formula & system & method & remark & effective correlation energy U (negative for negative-U behavior), charge state 0 [eV] \\
\hline
interstitial H near the interface of pseudomorphic Si$_{0.5}$Ge$_{0.5}$ on Si(001) & 8.1 Å into the Si0.5Ge0.5 from interface 1, bonded to 1 Ge + 1 Si at charge +1, bonded to 1 Si at charge -1 & r2SCAN meta-GGA & one site in one model; the same calculation in HSE06 missed its lab check & -0.49 \\